Simulation summary

SnWSe4 [C2/m] by DFT-HSE06 => density of electronic states g(E) within roughly 0.2 eV on either side of the Fermi level 0.252 states/eV per atom
trigonal InGaPSb [P3m1] by r2SCAN+SOC => density of electronic states g(E) within roughly 0.2 eV on either side of the Fermi level 0.101 states/eV per atom
Ti2ZrSe5Te [P3m1], -1.5% biaxial strain in the (0001) plane by DFT (LDA) => density of electronic states g(E) within roughly 0.2 eV on either side of the Fermi level 0.300 states/eV per atom
hexagonal Hf4AuGeC2 [P-6m2], +1.5% biaxial strain in the (0001) plane by DFT (LDA) => density of electronic states g(E) within roughly 0.2 eV on either side of the Fermi level 0.451 states/eV per atom